Mg_Bi in CaBi2O4 (space group C2/m, #12) (substitution level 1/8) was studied in r²SCAN+rVV10, where its substitution energy equals -0.83 eV. In substituting for Au (site 2 of 3) in Ba2Au4Ga3Sn (space group C222) (1 in 12) was studied in OFR2 (remark: doubtful: it includes the strain energy of another functional's geometry), where its substitution energy equals 0.35 eV.